With DFT-PBEsol, we obtain for HfPt₂ [Cmcm, No. 63] (lattice parameters set to TaPt₂ values) a density of states within about 0.2 eV of the Fermi energy of 0.638 states/eV per atom, an isotropically averaged Drude plasma energy of 4.694 eV and a directionally averaged resistivity–mean free path product of 10.73 10⁻¹⁶ Ω m².

With DFT-r2SCAN, we obtain for Ta2CN [P3m1] (-3% biaxial strain in the (0001) plane, other dimensions held) a density of states within about 0.2 eV of the Fermi energy of 0.513 states/eV per atom, an avg. Fermi velocity v_F of 3.968 10⁵ m/s, a strain energy of 39.01 meV/atom and a mean in-plane stress σ_∥ (positive = tensile) of -16.25 GPa.

Calculations on Ta2Se [P4/nmm] (+1.6% uniaxial strain along [100]) with HSE06+D3(BJ) yield a density of states within about 0.2 eV of the Fermi energy of 0.395 states/eV per atom, a strain energy of 2.800 meV/atom and a uniaxial stress (+ tensile, − compressive) of 3.256 GPa.

With DFT-HSE06, we obtain for W₅Ag [Cmmm, No. 65] ((001)-plane biaxial strain: +2%) a density of states within about 0.2 eV of the Fermi energy of 0.628 states/eV per atom, a strain energy of 18.22 meV/atom and a mean in-plane stress σ_∥ (positive = tensile) of 8.562 GPa.

With HSE12, we obtain for ScTiAuGa [P4mm, No. 99] (lattice parameters set to ScTiIrGa values) a density of states within about 0.2 eV of the Fermi energy of 0.486 states/eV per atom and an avg. Fermi velocity v_F of 4.607 10⁵ m/s.

With DFT-HSE06, we obtain for Ge₅C [P3m1, No. 156] a density of states within about 0.2 eV of the Fermi energy of 0.071 states/eV per atom.

Calculations on TaIrCu₂ [I4/mmm, No. 139] with PBEsol+SOC yield a density of states within about 0.2 eV of the Fermi energy of 0.499 states/eV per atom and an avg. Fermi velocity v_F of 4.568 10⁵ m/s.

Calculations on Sc₂ZrN₂ [R3̄m, No. 166] with DFT (LDA) yield a density of states within about 0.2 eV of the Fermi energy of 0.433 states/eV per atom.

With DFT-PBEsol, we obtain for Hf₂TiN₃ [Immm, No. 71] a density of states within about 0.2 eV of the Fermi energy of 0.371 states/eV per atom.

With r2SCAN+SOC, we obtain for W2TiC3 [Cm] a density of states within about 0.2 eV of the Fermi energy of 0.485 states/eV per atom.

Calculations on MnPtNi₄ [Cmmm, No. 65] (-0.75% [100] uniaxial strain) with DFT-PBEsol yield a density of states within about 0.2 eV of the Fermi energy of 1.034 states/eV per atom, a spin polarization near E_F of -31.93 %, a largest single-site spin moment (m_max) of 3.260 μB, a strain energy of 0.377 meV/atom and a uniaxial stress (+ tensile, − compressive) of -1.374 GPa.

With DFT-r2SCAN, we obtain for η-AuSn₄ [Ccce, No. 68] (+0.8% [001] uniaxial strain) a density of states within about 0.2 eV of the Fermi energy of 0.405 states/eV per atom, a strain energy of 0.445 meV/atom and a uniaxial stress (+ tensile, − compressive) of 0.622 GPa.